Computed values

crystal & space group & system & functional & remark & result \\
\hline
amorphous SiO$_{2}$ surface carrying 4.1 × 10¹⁴ OH/cm² & - & band of the Si-O stretch of OH bonded to Si (mixed with the bend of OH bonded to Si; motion of the slab's own bonds; the higher in wavenumber of 2 such; one mode per cell) at the reacting site after the step O-H* + Si(nPr)Cl3 → O-Si(nPr)Cl2* + HCl, 1.5 nm² cell & r2SCAN+rVV10 & not checked against measurements; one small patch, and a learned potential made the glass; the product may have lower forms & I$_{IR}$ per cell (E ⊥ surface) 0.0 km/mol \\
clean Ta(110) & - & ordered monolayer of the carboxylic acid C12H24O2 (R-COOH → RCOO* + ½ H2, R = undecyl), 5.21 molecules per nm², 2 per cell & r2SCAN+rVV10 on rev-vdW-DF2 geometries & not checked against measurements; a carboxylate has bent over, and binds through its carbon too & monolayer formation energy per molecule from the uncoated substrate and the vapor (negative values favorable) -4.35 eV \\
reaction ScCp3(g) + 1/2 Si2H6(g) → ScSi(s) + 3 CpH(g) & - & - & r2SCAN+rVV10//rev-vdW-DF2 & this method missed its lab check, putting depositions too far uphill & reaction energy without zero-point or thermal corrections 1.62 eV; ΔG at 200 °C with each gas at 1 bar 0.56 eV; ΔG at 300 °C with each gas at 1 bar 0.33 eV; ΔG at 400 °C with each gas at 1 bar 0.10 eV \\
interstitial H near the interface of SiO2 on relaxed Si0.25Ge0.75(001) & - & 5.7 Å into the amorphous SiO2 from interface 2, bonded to 1 O at charge +1, bonded to 1 Si at charge -1 & hybrid DFT (HSE06) & one site in one model; its depth differs with its charge; this method missed its lab check & thermodynamic charge-state transition energy (+1/-1) from the valence band top of Si$_{0.25}$Ge$_{0.75}$ 0.18 eV; E$_{C}$ − E$_{t}$ (+1/-1, Si$_{0.25}$Ge$_{0.75}$) 0.65 eV; E(+1/-1) − E$_{V}$, with E$_{V}$ of amorphous SiO$_{2}$ 4.57 eV; CTL (+1/-1) depth below the a-SiO$_{2}$ CBM 2.91 eV \\
gas-phase reaction Al(CH3CH(CH3)O)(CH3)2 + Si(NH2)(OSiH3)3 → Al(CH3CH(CH3)O)(CH3)(NH2) + Si(CH3)(OSiH3)3 & - & second reactant: a molecular model of an amino group on oxide; surface modeled: silicon oxynitride & r2SCAN-D4//ωB97X-D3(BJ) & not checked against measurements & activation enthalpy at 298 K relative to the separated reactants on the singlet surface 14.8 kJ mol⁻¹ \\
bilayer of BiTeI (Te-Bi-I from the bottom) sliding from AbC AcB to AbC BaC stacking & - & sites lettered from the bottom, anions in capitals & optB86b-vdW & not checked against measurements & in-plane lattice constant held at the single-layer value 4.341 Å; change in the electrostatic potential jump, upper minus lower vacuum -43.5 mV; switchable P_2D (half the absolute change in vertical dipole per area) 0.193 pC/m \\
amorphous oxide of In and Ga in the atomic ratio 3:1 & - & O atom (bonded to 2 In and 2 Ga; to 2 In and 1 Ga without the defect; 3.87 Å from the defect) at an O vacancy (charge +2; the missing O was bonded to 3 In and 1 Ga; nearest metals In at 2.1 Å, In at 2.2 Å, In at 2.6 Å, Ga at 2.6 Å and In at 3.6 Å) & LAK on r2SCAN geometries & such values missed their lab check; a learned potential made the glass & ¹⁷O quadrupole coupling constant (C_Q) 2.54 MHz \\
the reaction CHCHCH* → C2H2* + CH* on Ni/Si-terminated NiSi(010) (axes b < a < c) & - & - & optB88-vdW//rev-vdW-DF2 & not checked against measurements & ΔE of reaction with adsorbates at infinite separation -0.13 eV \\
bare (111) slab of bixbyite-phase In$_{2}$O$_{3}$ & - & surface In atom (bonded to 5 O, and to Cl of the adsorbate; 1.1 Å below the adsorbate-free surface's top heavy atom; one of 3 alike) beside reacted HfCl4 (split into Cl3Hf (on In and O) and Cl (on In)), coverage 0.56 per nm² & HSE06 ΔSCF on r2SCAN+rVV10 geometries & its lab check passed, but had no case like this; its calibration, in a metal, may not carry over; other products may be lower & E$_{B}$(In 3d5/2) (adsorbate-free surface E$_{vac}$ = 0, calibrated to one experimental line) 449.85 eV \\
CuAu-I ordered InGaAs$_{2}$ & - & gold replacing gallium, In and Ga in alternate (001) planes (the real alloy is mostly random), charge 0, atom: Ga with 4 As at 2.43 to 2.49 Å, 4.3 Å from the defect & r2SCAN ΔSCF & such values missed their lab check, which had only other elements; one k-point can split like atoms by about 0.3 eV; less sure, as charge may have moved towards the hole & Ga 2p BE shift vs. pristine crystal -0.17 eV; final-state term of the Ga 2p CLS (referenced to the defect-free bulk) -0.04 eV \\
hydroxylated anatase TiO$_{2}$(001) slab with 4.7 terminally bound OH per nm² of surface & - & surface Ti atom (bonded to 6 O; 1.4 Å below the adsorbate-free surface's top heavy atom) beside intact adsorbed HfCl4, coverage 0.78 per nm² & PBEsol ΔSCF on r2SCAN+rVV10 geometries & its lab check passed, but had no case like this; the real surface's full reconstruction is left out; less sure for a transition metal in a compound & Ti 2p3/2 chemical shift referenced to the substrate's own Ti 2p3/2 line -0.37 eV \\
alpha-Al$_{2}$O$_{3}$ & R$\bar{3}$c, No. 167 & ruthenium interstitial, charge +1, spin 1/2, about Ci symmetry, nucleus: O with 4 Al at 1.86 to 2.06 Å and 1 Ru at 2.23 Å, 2.23 Å from the atom with the most spin, mean of 2 alike & r2SCAN on HSE06 geometries & the sign means little, as η is near 1 & ¹⁷O nuclear quadrupole coupling e²Qq/h 1.41 MHz \\
InAl3P4 & P-43m & Na on In's site, an ordered alloy & DD-RSH-CAM & - & maximum stable charge state, q$_{max}$ 1 e; lowest stable charge state -2 e \\
Σ51 (551)[1-10] symmetric tilt grain boundary in fcc Cu & - & pulled along its normal at 0 K with the lateral lattice held, 48-site bicrystal 2.5 Å across at its narrowest with boundaries 12 Å apart, 450 eV cutoff, strain counted from the clean bicrystal's length, tension positive & DFT-PBEsol & not fully relaxed & σ$_{n}$ at ε = 24% 13.2 GPa; σ$_{n}$ at ε = 27% 13.5 GPa; σ$_{n}$ at ε = 30% 13.3 GPa \\
H-passivated Ge(001)-(2×1) & - & reaction AsH3(g) + H* → AsH2* + H2(g) (exchange with a surface group; the two bonds swap partners) at a surface Ge atom, 2.56 nm² cell & transition-state theory on ωB97M-V//r2SCAN+rVV10 & not checked against measurements & log₁₀ of the rate of crossing the barrier from the gas, per free site, in s⁻¹, at p = 1 Torr and T = 300 °C -15.6; log₁₀ of the rate of crossing the barrier from the gas, per free site, in s⁻¹, at p = 1 Torr and T = 400 °C -12.8; log₁₀ of the rate of crossing the barrier from the gas, per free site, in s⁻¹, at p = 1 Torr and T = 500 °C -10.7; log10(k/s⁻¹) from the adsorbed state at 300 °C -8.0; log10(k/s⁻¹) from the adsorbed state at 400 °C -5.0; log10(k/s⁻¹) from the adsorbed state at 500 °C -2.7 \\
monoclinic HfO$_{2}$ & - & tungsten-lanthanum pair (W$_\text{Hf}$–La$_\text{Hf}$), charge +2, spin 1/2, about C1 symmetry, nucleus: O with 1 O at 2.09 Å and 4 Hf at 2.19 to 2.56 Å, with the most spin & r2SCAN on HSE06 geometries & - & ¹⁷O nuclear quadrupole coupling e²Qq/h -6.90 MHz; spin-up minus spin-down electron count in the atom's Voronoi cell 0.472 electrons \\